Crystal; Space group; Case; Method; Remark; Result
monoclinic Ba₂Zn₂PAsO; Cm; -; PBEsol; doubtful; harmonic mean of the directional hole effective masses 0.389 m_e
orthorhombic Lu₃NbO₇; Pnma; -; PBEsol; -; "harmonic mean of the directional hole effective masses 1.801 m_e; modulus of rigidity (Hill average) 80.16 GPa; isotropic Young's modulus in the Voigt–Reuss–Hill (VRH) scheme 203.2 GPa; Poisson's ratio (Voigt–Reuss–Hill average) 0.268; v_L (polycrystal) 5.354 km s⁻¹"
CsMnBr3; P63/mmc; +1% biaxial strain in the (0001) plane; r2SCAN; "not the ground state; doubtful"; harmonic mean of the directional hole effective masses 1.277 m_e
orthorhombic C₅H₅BrClN; Pca2₁; pressurized to 1.5 GPa; HISS; doubtful; harmonic mean of the directional hole effective masses 3.450 m_e
ZnWO4; P2/c; +2% biaxial strain in the (010) plane, other dimensions held; GAM; doubtful; harmonic mean of the directional hole effective masses 2.271 m_e
orthorhombic PbGa₂Te₄; Cccm; -; PBEsol; -; harmonic mean of the directional hole effective masses 0.401 m_e
tetragonal Ba₂ZrO₂Se₂; I4/mmm; -; r2SCAN; -; "harmonic mean of the directional hole effective masses 0.454 m_e; modulus of rigidity (Hill average) 42.57 GPa; isotropic Young's modulus in the Voigt–Reuss–Hill (VRH) scheme 106.1 GPa; C11 156.6 GPa; C12 85.91 GPa"
hexagonal KHF₂; P6₃/mmc; in the unit cell of TlHF₂; PBEsol; doubtful; harmonic mean of the directional hole effective masses 6.112 m_e
monoclinic ordered Zn₀.₅Cd₀.₅Se₂; P2₁/c; -; PBEsol; -; "harmonic mean of the directional hole effective masses 0.359 m_e; modulus of rigidity (Hill average) 24.05 GPa; isotropic Young's modulus in the Voigt–Reuss–Hill (VRH) scheme 64.03 GPa; Poisson's ratio (Voigt–Reuss–Hill average) 0.331; v_L (polycrystal) 3.928 km s⁻¹"
rhombohedral KNaSr₂Cl₆; R3; under biaxial strain of -2.4% in the (101̄0) plane, other dimensions fixed; OFR2; doubtful; harmonic mean of the directional hole effective masses 1.661 m_e
orthorhombic YAlO₃; Pnma; +0.5% (001) biaxial strain; PBEsol; -; "harmonic mean of the directional hole effective masses 1.104 m_e; energy relative to the unstrained structure 0.464 meV per atom; ⟨σ_∥⟩ (tension positive) 1.774 GPa"
monoclinic C₁₀H₂₄P₂O₄; C2/m; -; rev-vdW-DF2; doubtful; harmonic mean of the directional hole effective masses 2.842 m_e
beta-V₂O₅; -; +3% strain applied along the [010] axis; rev-vdW-DF2; -; "harmonic mean of the directional hole effective masses 2.435 m_e; energy relative to the unstrained structure 6.974 meV per atom; uniaxial normal stress (compression negative) 6.596 GPa"
triclinic C₄H₁₂F₄O₂Te₂Sn₂; P1̄; -; vdW-DF3-opt1; -; harmonic mean of the directional hole effective masses 3.515 m_e
In2AlGaSe6; P1; +1.5% uniaxial strain along [001]; PBEsol; -; "harmonic mean of the directional hole effective masses 0.310 m_e; energy relative to the unstrained structure 0.914 meV per atom; uniaxial normal stress (compression negative) 0.766 GPa"
cubic BaSrZrTiO₆; F4̄3m; +3% strain applied along the [001] axis; PBEsol; doubtful; harmonic mean of the directional hole effective masses 1.231 m_e
K4ThO4; C2/m; -; r2SCAN; doubtful; harmonic mean of the directional hole effective masses 3.272 m_e
monoclinic C₆H₇N₃O₃; P2₁/c; under biaxial strain of +1.6% in the (001) plane, other dimensions fixed; optB88-vdW; doubtful; harmonic mean of the directional hole effective masses 5.857 m_e
rhombohedral As₂S₂Se; R3̄m; -; HSE06+D3(BJ); doubtful; harmonic mean of the directional hole effective masses 0.358 m_e
tetragonal AuAlTiSe₄; I4̄; in the unit cell of AgAlTiSe₄; PBEsol; -; "harmonic mean of the directional hole effective masses 1.038 m_e; median optical excitation energy 2.667 eV"
Sn5Ge3O8; P4mm; -; LDA; doubtful: the gap is so narrow that the bands may be inverted; harmonic mean of the directional hole effective masses 3.295 m_e
tetragonal ordered Ga₀.₂Al₀.₈As; I4̄m2; +2% strain applied along the [110] axis; PBEsol; -; "harmonic mean of the directional hole effective masses 0.201 m_e; energy relative to the unstrained structure 2.092 meV per atom; uniaxial normal stress (compression negative) 1.518 GPa"
monoclinic C₇H₈S; P2₁; under biaxial strain of +3.6% in the (010) plane, other dimensions fixed; r2SCAN+D3(BJ); doubtful; harmonic mean of the directional hole effective masses 5.492 m_e
tetragonal Ba₃GeS₄; P4/mmm; in the unit cell of Ba₃SnS₄; r2SCAN; -; harmonic mean of the directional hole effective masses 0.400 m_e
tetragonal ZrSnSe₂S₂; P4̄; pressurized to 4.5 GPa; LDA; doubtful; harmonic mean of the directional hole effective masses 0.909 m_e
trigonal RaMgSbH; P3m1; in the unit cell of RaMgAsH; SCAN+rVV10; -; harmonic mean of the directional hole effective masses 0.399 m_e
triclinic KAuS₂O₈; P1̄; -; r2SCAN; -; harmonic mean of the directional hole effective masses 2.583 m_e
CO₂-III; -; -; rev-vdW-DF2; -; harmonic mean of the directional hole effective masses 2.897 m_e
WMoSSe3; P21/m; at 1 GPa; GFN1-xTB (tight binding); doubtful: it relaxed to a cell whose proportions differ from the given one's by over 8%; harmonic mean of the directional hole effective masses 0.843 m_e
triclinic Zn₄TeSSe₂; P1; -; PBEsol; -; "harmonic mean of the directional hole effective masses 0.259 m_e; energy relative to the Pm ordering with 62% unlike pairs -3.832 meV per atom"
tetragonal CsNa₂VO₄; I4̄2m; -; r2SCAN; doubtful; harmonic mean of the directional hole effective masses 2.173 m_e
monoclinic InNbO₄; -; +1.6% strain applied along the [100] axis; PBEsol; -; "harmonic mean of the directional hole effective masses 1.914 m_e; energy relative to the unstrained structure 1.246 meV per atom; uniaxial normal stress (compression negative) 2.221 GPa"